Calculated properties

Crystal; Case; Theory; Remark; Initial-state O 1s core-level shift (CLS) from the mean O binding energy in the defect-free film [eV]; ΔE_B(O 1s, initial state) with respect to the same site in the defect-free cell [eV]
amorphous InGaZnO4 of low density (4.75 g/cm³); "O atom (bonded to 2 In and 1 Ga; 2.90 Å from the defect) at an O vacancy holding one H (charge -1; as H on metal; the missing O was bonded to 2 In and 1 Ga; nearest metals Ga at 1.8 Å, In at 2.2 Å, Zn at 2.7 Å, Ga at 3.0 Å and In at 3.2 Å)"; DFT-r2SCAN; "not checked against measurements; a learned potential made the glass; it may ionize in a larger cell; metals trap two of the electrons, and in HSE06 such forms are almost never as stable as charge +1; without the cell's charged background, about 0.2 eV higher per unit of positive charge; with the core hole its sign may differ"; -0.27; 0.20
Ga2O3 in the amorphous state; "O atom (bonded to 3 Ga; 2.92 Å from the defect) at an O vacancy (charge 0; the missing O was bonded to 3 Ga; nearest metals Ga at 1.1 Å, Ga at 1.7 Å, Ga at 2.6 Å, Ga at 3.1 Å and Ga at 3.5 Å)"; DFT-r2SCAN; "not checked against measurements; a learned potential made the glass; with the core hole its sign may differ"; 0.41; 0.20
amorphous phase of In-Ga-Zn-O with 2:1:2 cation stoichiometry; "O atom (bonded to 1 In, 1 Ga and 1 Zn; 3.03 Å from the defect) at interstitial H (charge -1; as H on metal; nearest metals Zn at 1.6 Å, Zn at 1.7 Å, Ga at 2.8 Å, Zn at 3.3 Å and Ga at 3.3 Å)"; DFT-r2SCAN; "not checked against measurements; a learned potential made the glass; usually not the lowest form at this charge; without the cell's charged background, about 0.2 eV higher per unit of positive charge; with the core hole its sign may differ"; -0.09; 0.04
amorphous phase of In-Ga-Zn-O with 4:2:3 cation stoichiometry; "O atom (bonded to 2 In, 1 Ga and 1 Zn; 3.27 Å from the defect) at interstitial H (charge +1; as a hydroxyl; nearest metals Zn at 2.3 Å, Zn at 2.6 Å, Zn at 2.7 Å, In at 2.8 Å and In at 2.8 Å)"; DFT-r2SCAN; "not checked against measurements; a learned potential made the glass; without the cell's charged background, about 0.2 eV higher per unit of positive charge; with the core hole its sign may differ"; -0.14; 0.24
In2O3 in the amorphous state; "O atom (bonded to 4 In; 2.85 Å from the defect) at interstitial H (charge -1; as a hydroxyl; nearest metals In at 2.6 Å, In at 2.7 Å, In at 2.8 Å, In at 2.9 Å and In at 3.0 Å)"; DFT-r2SCAN; "not checked against measurements; a learned potential made the glass; metals trap two of the electrons, and in HSE06 such forms are almost never as stable as charge +1; includes a lasting rearrangement of the glass; without the cell's charged background, about 0.2 eV higher per unit of positive charge; with the core hole its sign may differ"; -0.31; -0.52
amorphous ternary oxide containing indium and gallium in a mole ratio of 3 to 1; "O atom (bonded to 2 In and 1 Ga; 3.32 Å from the defect) at an O vacancy holding one H (charge +1; as H on metal; the missing O was bonded to 3 In and 1 Ga; nearest metals Ga at 1.8 Å, In at 2.3 Å, In at 2.4 Å, In at 2.8 Å and In at 3.7 Å)"; DFT-r2SCAN; "not checked against measurements; a learned potential made the glass; without the cell's charged background, about 0.2 eV higher per unit of positive charge; with the core hole its sign may differ"; -0.08; -0.02
amorphous ternary oxide containing indium and gallium in a mole ratio of 1 to 2; "O atom (bonded to 1 In and 2 Ga; 3.96 Å from the defect) at interstitial H (charge -1; as H on metal; nearest metals In at 1.9 Å, In at 1.9 Å, Ga at 2.7 Å, Ga at 2.8 Å and Ga at 3.3 Å)"; DFT-r2SCAN; "not checked against measurements; a learned potential made the glass; usually not the lowest form at this charge; without the cell's charged background, about 0.2 eV higher per unit of positive charge; with the core hole its sign may differ"; 0.28; 0.09